Computed values

[GGA-PBEsol] AlGaNAs (Cm), Cm-ordered, unlike-pair fraction 56%: volume = 16.2 Å^3/atom
[PBE+U] GdSO4Cl (P2_1/c): volume = 15.2 Å^3/atom
[PET-OMAD-S (machine-learned potential)] Li3SrGaTe4 (P-43m): volume = 30.8 Å^3/atom
[PBE+D3(BJ)] ordered GaTe0.125Se0.875 (P3m1), under biaxial strain of -2.4% in the (0001) plane: volume = 24.4 Å^3/atom